PW91 run on Fe₂Ni (P3̄m1), (101̄0) face, slab thickness = 10.1 Å finished: density of states within about 0.2 eV of the Fermi energy = 1.014 states/eV per atom, spin polarization around the Fermi energy = -47.14 %, highest spin moment of any atom = 2.895 μ_B
PBE+D3(BJ) run on AgF₂ (P2₁/c) finished: density of states within about 0.2 eV of the Fermi energy = 0.517 states/eV per atom
DFT (r2SCAN) run on HfWO₄ (Pmn2₁), (100) face, slab thickness = 7.6 Å finished: density of states within about 0.2 eV of the Fermi energy = 0.252 states/eV per atom
DFT-PBEsol run on MnP-type PdGe (Pnma), (001) face, slab thickness = 6.2 Å finished: density of states within about 0.2 eV of the Fermi energy = 0.506 states/eV per atom
DFT-PBE run on Ti₃CN₂ (P3̄m1), (101̄0) face, slab thickness = 7.9 Å finished: density of states within about 0.2 eV of the Fermi energy = 0.413 states/eV per atom
DFT-PBEsol run on PdAl₂ (Fm3̄m), (311) face, slab thickness = 7.1 Å finished: density of states within about 0.2 eV of the Fermi energy = 0.455 states/eV per atom
DFT-PBE run on B20 RhSn, (001) face, slab thickness = 10.3 Å finished: density of states within about 0.2 eV of the Fermi energy = 0.520 states/eV per atom
rev-vdW-DF2 run on TiMoSi2, (100) film, about 8 Å thick (on the ordered crystal's own axes), with Ta for the outermost Ti finished: density of states within about 0.2 eV of the Fermi energy = 0.596 states/eV per atom